Calculated properties

Q: What does r2SCAN give for Pb3CaGe2O8 (space group C2) (+1% axial strain in the [010] direction)?
A: The E_strained − E_unstrained is 0.501 meV/atom and the σ_uniaxial (tensile > 0) is 1.036 GPa.

Task: estimate the SG4 result for InAlPt6 (space group P4/mmm) (P4/mmm configuration, 67% heteroatomic pairs).
Answer: mean atomic volume 15.2 Å3/atom

Task: estimate the LDA result for Al5PdMn4 (space group P4/mmm) (remark: doubtful: it includes the strain energy of another functional's geometry).
Answer: formation energy -0.31 eV per atom

Task: estimate the r2SCAN-L result for WIr4 (space group I4/m) (on the lattice of WAu4).
Answer: electronic density of states near the Fermi level (within about 0.2 eV) 1.051 states/eV per atom

Q: What does TM give for ZnRh4Zr2Y (space group R-3m) (remark: doubtful: it includes the strain energy of another functional's geometry)?
A: The formation energy is -0.70 eV per atom.

Task: estimate the PBEsol result for AgCu2PTe4 (space group I-42m).
Answer: bulk elastic modulus 59 GPa

Q: What does r2SCAN+D3(BJ) give for MoSe2 (space group P-6m2) (under 0.5 GPa pressure)?
A: The conduction-band effective mass is 0.66 m₀.
In experiments on MoSe2 (P63/mmc), the electron mass is 0.8 m_e (monolayer).

Q: What does rMS-RPBEl give for TaSbRh6 (space group P4/mmm)?
A: The electronic density of states near the Fermi level (within about 0.2 eV) is 0.539 states/eV per atom.